Computed values

Calculations on PdSiS [#29] with r²SCAN yield a silicon electric field gradient (Vzz) of 1.62 ×10²¹ V/m², a quadrupole asymmetry parameter for silicon of 0.42, a sulfur electric field gradient (Vzz) of 3.32 ×10²¹ V/m², a quadrupole asymmetry parameter for sulfur of 0.08, a magnitude of CQ(S) of 5.57 MHz and a highest pure quadrupole resonance frequency of sulfur of 2.79 MHz.
With r²SCAN, we obtain for NbFeGe (niobium iron germanide) [#129] a germanium electric field gradient (Vzz) of -0.46 ×10²¹ V/m², a quadrupole asymmetry parameter for germanium of 0.00, a magnitude of CQ(Ge) of 2.16 MHz and a highest pure quadrupole resonance frequency of germanium of 0.359 MHz.
With r²SCAN, we obtain for Ag2CdSiS4 [#31] a silver electric field gradient (Vzz) of 4.90 ×10²¹ V/m², a quadrupole asymmetry parameter for silver of 0.61, a cadmium electric field gradient (Vzz) of 2.82 ×10²¹ V/m², a quadrupole asymmetry parameter for cadmium of 0.38, a silicon electric field gradient (Vzz) of 0.23 ×10²¹ V/m² and a quadrupole asymmetry parameter for silicon of 0.50.
With r²SCAN, we obtain for AgIn(BF4)2 [#147] a silver electric field gradient (Vzz) of -2.73 ×10²¹ V/m², a quadrupole asymmetry parameter for silver of 0.00, an indium electric field gradient (Vzz) of 1.12 ×10²¹ V/m², a quadrupole asymmetry parameter for indium of 0.00, a magnitude of CQ(In) of 20.9 MHz and a highest pure quadrupole resonance frequency of indium of 3.49 MHz.
Calculations on the Eu-Ag compound EuAg2 [#74] with r²SCAN yield a europium electric field gradient (Vzz) of 2.80 ×10²¹ V/m², a quadrupole asymmetry parameter for europium of 0.86, a magnitude of CQ(Eu) of 61.1 MHz, a highest pure quadrupole resonance frequency of europium of 16.5 MHz, a silver electric field gradient (Vzz) of 5.63 ×10²¹ V/m² and a quadrupole asymmetry parameter for silver of 0.29.
Calculations on Cs4KHg3F12 (cesium potassium mercury fluoride) [#229] with r²SCAN yield a cesium electric field gradient (Vzz) of 2.43 ×10²¹ V/m², a quadrupole asymmetry parameter for cesium of 0.00, a magnitude of CQ(Cs) of 0.201 MHz, a highest pure quadrupole resonance frequency of cesium of 0.043 MHz and a potassium electric field gradient (Vzz) of 0.00 ×10²¹ V/m².
With r2SCAN+U, we obtain for Be3Mn4Si3O12S [P-43n] a beryllium electric field gradient (Vzz) of -0.008 ×10²¹ V/m², a quadrupole asymmetry parameter for beryllium of 0.07, a magnitude of CQ(Be) of 0.011 MHz, a highest pure quadrupole resonance frequency of beryllium of 0.005 MHz, a manganese electric field gradient (Vzz) of -1.33 ×10²¹ V/m² and a quadrupole asymmetry parameter for manganese of 0.00.
Calculations on NaCa4F10 (sodium calcium fluoride) [#12] with r²SCAN yield a sodium electric field gradient (Vzz) of -1.23 ×10²¹ V/m², a quadrupole asymmetry parameter for sodium of 0.96, a magnitude of CQ(Na) of 3.08 MHz and a highest pure quadrupole resonance frequency of sodium of 1.76 MHz.
With r2SCAN+rVV10, we obtain for C8H16FeN4Na2O4S2 [P21/c] an iron electric field gradient (Vzz) of 12.0 ×10²¹ V/m², a quadrupole asymmetry parameter for iron of 0.12, a sulfur electric field gradient (Vzz) of -12.3 ×10²¹ V/m², a quadrupole asymmetry parameter for sulfur of 0.55, a magnitude of CQ(S) of 20.6 MHz and a highest pure quadrupole resonance frequency of sulfur of 10.8 MHz.
With r²SCAN, we obtain for Y2TiRuSi2 (yttrium titanium ruthenium silicide) [#115] a ruthenium electric field gradient (Vzz) of 0.03 ×10²¹ V/m², a silicon electric field gradient (Vzz) of -1.73 ×10²¹ V/m² and a quadrupole asymmetry parameter for silicon of 0.73.
With r2SCAN+rVV10, we obtain for C24H20FeN10O2 [P-1] an iron electric field gradient (Vzz) of 15.0 ×10²¹ V/m², a quadrupole asymmetry parameter for iron of 0.13, an oxygen electric field gradient (Vzz) of -12.3 ×10²¹ V/m², a quadrupole asymmetry parameter for oxygen of 0.66, a magnitude of CQ(O) of 7.63 MHz and a highest pure quadrupole resonance frequency of oxygen of 2.14 MHz.
Calculations on ZrTiO4 [I41/a] with r²SCAN yield a zirconium electric field gradient (Vzz) of 0.61 ×10²¹ V/m², a quadrupole asymmetry parameter for zirconium of 0.00, a magnitude of CQ(Zr) of 2.58 MHz, a highest pure quadrupole resonance frequency of zirconium of 0.773 MHz, a titanium electric field gradient (Vzz) of 6.52 ×10²¹ V/m² and a quadrupole asymmetry parameter for titanium of 0.00.